{"compound": "Ga2STe2", "space_group": "Imm2", "system": "(100) surface, 12.3 Å film", "method": "LDA", "remark": "doubtful: it includes the strain energy of another functional's geometry", "surface energy [J/m²]": 0.45}
{"compound": "Sr6MgAg", "system": "(100) film, about 9 Å thick ({110} on the underlying tetragonal axes), with In for the outermost Mg", "method": "r²SCAN", "remark": "doubtful", "density of states within about 0.2 eV of the Fermi level [states/eV per atom]": 1.279}
{"compound": "Ta5MoC5", "space_group": "P1", "method": "PET-MAD-S 1.6 (machine-learned potential)", "shear modulus (Hill average) [GPa]": 107.1, "Young's modulus (Hill average) [GPa]": 273.8, "highest zone-centre vibration of the computed cell [cm⁻¹]": 653.0, "energy of mixing from Mo6C5 and Ta6C5 in the C2/m structure [meV/atom]": 5.758, "Poisson's ratio (Hill average)": 0.278, "longitudinal speed of sound in a polycrystal [km/s]": 5.074}
{"compound": "WPt2Ni", "system": "slab model of the (100) surface, about 10 Å thick ({110} on the underlying tetragonal axes), with Co for the outermost Ni", "method": "PBEsol+DMFT", "largest lasting moment of a d shell in the paramagnet [μB]": 0.761, "largest instantaneous moment of a d shell [μB]": 1.609, "mass enhancement of the quasiparticles": 1.481}
{"compound": "SrAlSiH(11-20) surface", "space_group": "P3m1", "system": "4.2 Å film", "method": "HSE06", "surface energy [J/m²]": 0.93}
{"compound": "Ni7RhAl8", "space_group": "I4/mmm", "system": "close pair", "method": "r²SCAN", "density of states within about 0.4 eV of the Fermi level [states/eV per atom]": 0.437}
{"compound": "MgAg2GeS4(100) surface", "space_group": "I-4", "system": "8.5 Å film", "method": "vdW-DF3-opt2", "ionization energy [eV]": 6.17}
{"compound": "Ag2SbF8(001) surface", "space_group": "C2/m", "system": "8.8 Å film", "method": "PBEsol", "ionization energy [eV]": 7.20}